Simulation summary

* Hf14SrSi9 in P1, far configuration: DFT-r2SCAN DOS within ~0.4 eV of E_F 0.495 states/eV per atom
* Pd2Si in P31m, Pd-site Cu (4-fold site), 1 of 18 replaced: v2-sregTM DOS within ~0.4 eV of E_F 0.186 states/eV per atom
* RhCo5Ni4 in P1, Pd substituting for Ni (site 2 of 4), 1 in 12: DFT-r2SCAN DOS within ~0.4 eV of E_F 0.962 states/eV per atom, spin polarization near E_F -70.09 %, net magnetic moment of the simulation cell (spin only) 39.41 Bohr magnetons, largest on-site spin moment 2.035 Bohr magnetons
* Cr3V13 in Amm2, neutral interstitial H, 32-atom supercell: TM DOS within ~0.4 eV of E_F 1.314 states/eV per atom
* Nb6Si5 in C2/c: OFR2 DOS within ~0.4 eV of E_F 0.533 states/eV per atom
* B2 RuSi, Ru-site Pt, 1 of 16 replaced: DFT-r2SCAN (remark: doubtful) DOS within ~0.4 eV of E_F 0.312 states/eV per atom
* ScCuGe in P-62m: HISS DOS within ~0.4 eV of E_F 0.106 states/eV per atom
* Nb2W2S7Te in P3m1, neutral O interstitial, 36-atom cell: r2SCAN+D3(BJ)-ATM DOS within ~0.4 eV of E_F 0.360 states/eV per atom